Calculated properties

OH-terminated m-HfO2(-111) (terminal OH: 2.3 nm⁻², bridging OH: 2.3 nm⁻²), N atom (in C6H19N3OTa; bonded to 2 C and Ta, and to Hf of the surface) of the adsorbed product of the step O-Ta(NMe2)4* + H2O → O-Ta(NMe2)3(OH)* + HNMe2 (earlier: Ta(NMe2)5 binds at O-H and loses NMe2 as HNMe2), surface coverage 0.76 nm⁻² | r²SCAN ΔSCF on r²SCAN+rVV10 geometries (remark: its lab check passed, but had no case like this; the product may have lower forms) | core-level N 1s binding energy (from the vacuum level of the adsorbate-free surface, calibrated to one measured line) 403.24 eV
β-Si3N4(0001) with 6.0 NH2 and 6.0 NH per nm², surface N atom (bonded to H and Si, and to W of the adsorbate; accepting an H bond from N, donating an H bond to N; level with the adsorbate-free surface's top heavy atom) beside the adsorbed product of the step N-W(NtBu)2(NMe2)* + NH3 → N-W(NtBu)2(NH2)* + HNMe2 (earlier: W(NtBu)2(NMe2)2 binds at N-H and loses NMe2 as HNMe2), coverage 0.67 per nm² | r²SCAN ΔSCF on r²SCAN+rVV10 geometries (remark: its lab check passed, but had no case like this; the product may have lower forms) | core-level N 1s binding energy (from the vacuum level of the adsorbate-free surface, calibrated to one measured line) 401.01 eV | core-level N 1s binding-energy shift (relative to the substrate's own line) 0.59 eV | initial-state part of the N 1s shift (relative to the substrate's own line) 0.70 eV | final-state (screening) part of the N 1s shift (relative to the substrate's own line) -0.11 eV